Computed values

We ran LAK on r2SCAN geometries on an In atom (bonded to 6 O at 2.06 to 2.54 Å) in amorphous InGaZnO4 (defect-free, quenched sample 2) (remark: such values missed their lab check, which had only other elements; a learned potential made the glass) and found that its quadrupole coupling C_Q of ¹¹⁵In is -295 MHz.
When an In atom (bonded to 6 O; 3.89 Å from the defect) at interstitial H (charge -1; as a hydroxyl; nearest metals In at 2.9 Å, In at 2.9 Å, In at 2.9 Å, In at 3.0 Å and In at 3.0 Å) in amorphous In$_{2}$O$_{3}$ is calculated with r2SCAN (remark: such values missed their lab check, which had only other elements; a learned potential made the glass; it may ionize in a larger cell; metals trap two of the electrons, and in HSE06 such forms are almost never as stable as charge +1; includes a lasting rearrangement of the glass; the sign means little, as η is near 1), the quadrupole coupling C_Q of ¹¹⁵In is -271 MHz and the field-gradient asymmetry η is 0.90.